Within rev-vdW-DF2, Ta substituting for Zr (next to 6 S) in Zr3S3Se2Te in P3m1 (1 in 12) (remark: doubtful: it includes the strain energy of another functional's geometry) is found to have a substitution energy of 2.16 eV.
Gold at the tin position in RbSn2Cl5 in Fmmm, No. 69 (1 in 8) was studied in DFT (r2SCAN), where its substitution energy equals 2.39 eV.
Within DFT (r2SCAN), boron at the silicon position (site 3 of 6) in GeSi3 in P3m1, No. 156 (1 in 24) is found to have a substitution energy of 0.84 eV.
Within hybrid DFT (HSE06), copper at the magnesium position (site 3 of 4) in Mg7NiO8 in P4/mmm, No. 123 (1 in 28) (remark: doubtful: it includes the strain energy of another functional's geometry) is found to have a substitution energy of 4.62 eV.
Antimony at the selenium position (site 2 of 3) in alpha-As2Se3 (1 in 24) was studied in HSE06+D3(BJ) (remark: doubtful: it includes the strain energy of another functional's geometry), where its substitution energy equals 1.29 eV.
Within DFT-PBEsol, platinum at the copper position in La2CoCuC in P4/mmm, No. 123 (1 in 6) is found to have a substitution energy of -1.74 eV.
Niobium at the molybdenum position in H2MoO3Cl2 in Pmn2_1, No. 31 (1 in 4) was studied in r²SCAN+rVV10 (remark: doubtful: it includes the strain energy of another functional's geometry), where its substitution energy equals -0.35 eV.
Within DFT (r2SCAN), gallium at the zinc position in Pd7ZnSb2As2 in C2/m, No. 12 (1 in 4) is found to have a substitution energy of -0.65 eV.